Computed values

compound; space group; system; functional; remark; result
4H-silicon carbide; -; F at an interstitial site complexed with F at an interstitial site, in its lowest form at each charge; HSE; "the pair may not be bound; not checked against measurements"; "trap level Et − Ev (0/−2) 2.01 eV; pressure coefficient of the (0/-2) transition level relative to the valence band maximum 3 meV/GPa; ∂(E_CBM − ε(0/-2))/∂P -1 meV/GPa"
(Sb, N)-codoped TiO2 in the α-PbO2 structure (1 Sb_Ti + 1 N_O in 8 f.u.); -; lowest arrangement found, stress-free; HSE06 on r2SCAN+rVV10 geometries; "the same calculation in r2SCAN+rVV10 missed its lab check; these methods wrongly put other TiO2 phases below rutile; the α-PbO2-type cell's phonons weren't tested"; E_rel (rutile reference) 4.4 meV per formula unit
molybdenum deposition on a Mo(110) substrate by thermal ALD with sequential CpMo(NO)(CO)2 and H2O2 exposures; -; doses: 10 Pa for 2 s then 100 Pa for 10 s, with 5 s purges; a mean-field microkinetic model on rev-vdW-DF2 (worse than guessing on published processes); "this model missed its lab check; the model has no sink for the precursor's carbon, so any that stays limits growth; saturation is unsure, as dense layers rebuild the surface; self-limited growth, with solid MoO2 favoured"; net Mo loading per cycle at T = 400 °C 2.2 atoms/nm²
gaseous OsI2; -; name: osmium diiodide; PBE0-D3(BJ)//ωB97X-D3(BJ); not checked against measurements; "ionization energy without geometry relaxation 8.41 eV; adiabatic ionisation potential (AIP) 8.38 eV; adiabatic electron affinity Eea 2.82 eV"
amorphous InGa3Zn2O8 with an amorphous Al2O3 overlayer; -; "O vacancy with added 2 H (charge +2; 0.9 Å into the amorphous InGa3Zn2O8 from the interface; nearest its centre are H at 1.0 Å, H at 1.4 Å and O at 2.0 Å) in a stack"; PBEsol on HSE06 geometries; "atoms' shifts narrowly missed their lab check; one small model of the interface; includes a wider rearrangement of the stack"; "initial-state shift in the 1s binding energy of one oxygen atom caused by the defect centered 2.0 Å away 1.16 eV; initial-state shift in the 2p binding energy of one gallium atom caused by the defect centered 2.1 Å away 0.73 eV; initial-state shift in the 1s binding energy of one oxygen atom caused by the defect centered 2.4 Å away 0.19 eV; initial-state shift in the 2p binding energy of one zinc atom caused by the defect centered 2.4 Å away 1.07 eV; initial-state shift in the 2p binding energy of one aluminum atom caused by the defect centered 2.6 Å away 0.28 eV; initial-state shift in the 1s binding energy of one oxygen atom caused by the defect centered 2.8 Å away 0.40 eV"
MoCl5 adsorbate on NH2/NH-terminated β-Si3N4(0001) (6.0 NH2 nm⁻², 6.0 NH nm⁻²); -; coverage 0.67 per nm², intact; r2SCAN+rVV10 in VASP; "not checked against measurements; the gap nearly closes, so it's sensitive to the cell and method"; adsorption energy E_ads (negative = exothermic) -1.52 eV
CNH2(a) → NH2(a) + C(a) on PtSi(011) (Si termination, b < a < c); -; -; r2SCAN+rVV10//rev-vdW-DF2; "not checked against measurements; the surface itself rearranges"; ΔE of reaction with adsorbates at infinite separation 0.05 eV
InGaZnO4; P2/m; Ga on Zn's site next to Li on Zn's site, with its cations ordered, in its lowest form at each charge; HSEsol; "the supercell may bias an open shell's anisotropy; not checked against measurements"; "rate of change of the formation energy with equibiaxial tensile strain in (001), charge +1, Fermi level at the top of the valence band 115 meV/%; slope of defect formation energy vs. tensile strain, uniaxial stress along [100], charge +1, Fermi level at the valence band edge 20 meV/%"
cubic gallium(III) arsenide; -; substitutional vanadium on the Ga site; DD-RSH-CAM; this method missed its lab check; "most positive thermodynamically stable charge state 0.00 e; q_min (lowest stable charge state) -1 e"
gas-phase reaction SiBr3I → SiBr3 + I; -; -; a collision-limit estimate on r2SCAN-D4//PBE0-D3(BJ) with Lindemann falloff; not checked against measurements; log10(k_max / s⁻¹) at 300 °C in 100 Pa N2, with k_max an upper bound on the rate constant -9.0
free-standing (112) slab of tetragonal (P42/nmc) Hf0.5Zr0.5O2 with 8 cation layers; -; indexed on a 3.6 × 3.6 × 5.2 Å cell, Hf and Zr in alternate planes, with 3 × (O added as a peroxide) on each face per 37 Å² cell; LDA on r2SCAN+rVV10 geometries; "not checked against measurements; it may have no barrier to the lower form; rough, as the bare film leaves this phase; only metastable"; energy of the peroxide-bearing film minus that of the bare film and the O2 consumed, per added O 0.098 eV
gas-phase dissociation SiCl2(PMe3) → SiCl2 + PMe3; -; -; B2GP-PLYP-D3(BJ)//ωB97X-D3(BJ); not checked against measurements; BDE(0 K) 1.18 eV
Mo6 cluster on Co(0001); -; unreacted with the surface; RPBE; "the same calculation in r2SCAN+rVV10 missed its lab check; a larger cell may hold a lower, longer shape; rests on an intact structure that is metastable against reacting with the surface"; energy of the heaped or upright form less the flat-lying form 0.48 eV
gaseous GaMe(NMe2)2; -; -; PBE0-D3(BJ); -; "r(Ga-C) between the central atom and the ligand 1.949 Å; r(Ga-N) between the central atom and the ligand 1.822 Å; intrinsic atomic orbital charge on the central Ga 0.91 e; Bader partial charge on the Ga centre 1.52 e"
bare (-111)-oriented monoclinic HfO2 surface; -; ordered monolayer of the alcohol C8H18O (R-OH → RO* + H*, R = octyl, H* on a surface anion), 4.58 molecules per nm², 2 per cell; rev-vdW-DF2; "this kind of calculation missed its lab check; protons moved, so the layer isn't quite the equation's product"; SAM thickness (uncoated surface's top atom to molecules' top atom, H atoms excluded) 8.8 Å
gas-phase dissociative electron attachment e⁻ + Hacac → CH3CCHC(O)CH3⁻ + OH; -; parent molecule: acetylacetone (enol); ωB97M-V//ωB97X-D3(BJ); not checked against measurements; thermodynamic energy threshold E_thr at 0 K 3.68 eV
bond scission of adsorbed CHCHCHCHCHCHO that gives CHCHCHCHCHCO* and H* on rhodium (111); -; -; r2SCAN+rVV10//rev-vdW-DF2; "the same calculation in rev-vdW-DF2 missed its lab check; the slab's lower magnetic state isn't used"; activation energy from the adsorbed reactant 0.45 eV
gas-phase dissociation GeF4(NMe3) → GeF4 + NMe3; -; -; PBE0-D3(BJ)//ωB97X-D3(BJ); not checked against measurements; BDE(0 K) 0.93 eV
gas-phase reaction Sn(NH2)2(NMe2)2 → Sn(NH2)(NMe2)2 + NH2; -; -; a collision-limit estimate on ωB97M-V//PBE0-D3(BJ); not checked against measurements; "log10 of the upper limit to the high-pressure-limit rate constant (s⁻¹) at 200 °C -14.4; log10 of the upper limit to the high-pressure-limit rate constant (s⁻¹) at 300 °C -8.6; log10 of the upper limit to the high-pressure-limit rate constant (s⁻¹) at 400 °C -4.6"
hydrogenated amorphous silicon nitride (SiN:H) with 20% H (modelled as Si44N62H26); -; reaction Si-H + HF → Si-F + H2 of one molecule with one Si-H bond, at one 1.47 Å bond picked as typical, with the attacked Si bonded to H at 1.47, N at 1.72, N at 1.75 and N at 1.85 Å, and the leaving H to 1 Si; PBE0-D3(BJ) on r2SCAN+rVV10 geometries; "the same calculation in r2SCAN+rVV10 missed its lab check on reaction energies; the glass is a bond-switching model"; ΔE_rxn (vs. free molecule + empty glass, by-product removed to the gas phase, negative = favourable) -1.20 eV
Ag at the Cu(111)/3C-SiC(111) coincidence interface with Si-terminated SiC; -; one solute atom per 0.72 nm², matched at 13:9 surface cells, rotated by 13.9°, SiC strained by -1.4% and -1.4%; GGA-PBEsol; "the same calculation in r2SCAN missed its lab check; an idealized interface, with no sites tried inside the SiC; the conductor would break within itself first"; Δ(2γ_int) per solute atom in the Rice-Wang model, solute on the Cu fracture surface (negative = embrittling) -0.47 eV
α-cristobalite SiO2(101) with 4.9 single silanols per nm²; -; "reaction O-InMe2* + O → O-InMe(CH2)* + OH (hydrogen abstraction by a radical; following O-H* + InMe3 → O-InMe2* + CH4; the grafted In is bonded to one O and one OH of the surface), 1.63 nm² cell"; HSE06-D3(BJ)//r2SCAN+rVV10; "not checked against measurements; no other adsorption site was searched"; energy of adsorption of the unreacted species (exothermic taken as negative) -0.21 eV
Y2Si2O7 glass; -; reaction Y-O + H2O → Y-OH + H-O of one molecule with one Y-O bond, at one 2.31 Å bond picked as typical, with the attacked Y bonded to 7 O, and the leaving O to 1 Si and 2 Y at angles of 87° and 127° to the bond; r2SCAN on r2SCAN+rVV10 geometries; "the same calculation in r2SCAN+rVV10 missed its lab check on reaction energies; a learned potential made the glass; other bonds change too; the search is unsure in glasses with a metal; the attacked bond doesn't fully break"; reaction energy relative to the gas-phase molecule and the pristine glass (negative = exothermic) 0.25 eV
thermal ALD of NiSi2 on Si-terminated NiSi2(111) from Ni(dmap)2, then SiH3CH3; -; doses: 10 Pa for 2 s then 100 Pa for 10 s, with 5 s purges, dmap: 1-dimethylamino-2-propoxide; a mean-field microkinetic model on optB88-vdW//rev-vdW-DF2 (worse than guessing on published processes); "this model missed its lab check; growth from the precursor alone may be false; the model has no sink for the precursor's carbon, so any that stays limits growth; saturation is unsure, as dense layers rebuild the surface; no growth of NiSi2, with solid C favoured; that may be false, as this functional puts deposition too far uphill; not yet steady"; "net Ni loading per cycle at T = 300 °C 0.0080 atoms/nm²; net Si loading per cycle at T = 300 °C 0.016 atoms/nm²"